Simulation summary

* reaction Ir(cod)(Cp)* → Ir(Cp)* + cod* on Ir(211) precovered with 5.5 H per nm², 1.82 nm² cell, cod: 1,5-cyclooctadiene: harmonic transition-state theory on rev-vdW-DF2 (remark: this method missed its lab check on clean surfaces' barriers; the barrier may be far too high, as the path may not begin at the reactant's lowest pose; DFT didn't follow the whole path; may be too fast, as any rise to the separated fragments isn't counted) base-10 logarithm of the reaction probability per incident gas molecule at 300 °C, if not blocked by the layer 0.0
* reaction Ru(cymene)(tmm)* → Ru(CH2C(CH)CH2)(cymene)* + H* on Ru(0001) precovered with 5.0 O per nm², 1.59 nm² cell, cymene: p-cymene, tmm: trimethylenemethane: harmonic transition-state theory on rev-vdW-DF2 (remark: this method missed its lab check on clean surfaces' barriers; the barrier may be too low, as DFT didn't follow the whole path; any barrier to entering the layer is left out; may be too fast, as any rise to the separated fragments isn't counted) base-10 logarithm of the reaction probability per incident gas molecule at 300 °C, if not blocked by the layer 0.0
* reaction MoCp(CO)2(NO)* → MoCp(CO)2* + NO* on Mo(110) precovered with 6.8 O per nm², 1.75 nm² cell: harmonic transition-state theory on RPBE//rev-vdW-DF2 (remark: only an estimate, as no saddle converged; may be too fast, as any rise to the separated fragments isn't counted) base-10 logarithm of the reaction probability per incident gas molecule at 300 °C, if not blocked by the layer 0.0
* CH3OH* dissociation to CH3O* and H* on the Rh(211) surface at a Cp precoverage of 1.7 nm⁻², 1.78 nm² cell: harmonic transition-state theory on optB88-vdW//rev-vdW-DF2 (remark: the same calculation in rev-vdW-DF2 missed its lab check on clean surfaces' barriers; the search may have missed a lower arrangement of the layer; any barrier to entering the layer is left out) base-10 logarithm of the reaction probability per incident gas molecule at 300 °C, if not blocked by the layer -0.9